According to transition-state theory with Eckart tunneling on ωB97M-V//ωB97X-D3(BJ), the metathesis reaction RhCl(CO)2 + SiH2Cl2 → RhH(CO)2 + SiHCl3 in the gas phase (remark: not checked against measurements; overstated, as the saddle lies below the reactants) has a log10(k_∞/cm³ molecule⁻¹ s⁻¹) at 100 °C of -9.6, a log10(k_∞/cm³ molecule⁻¹ s⁻¹) at 200 °C of -9.9, a log10(k_∞/cm³ molecule⁻¹ s⁻¹) at 300 °C of -10.6 and a log10(k_∞/cm³ molecule⁻¹ s⁻¹) at 400 °C of -11.2.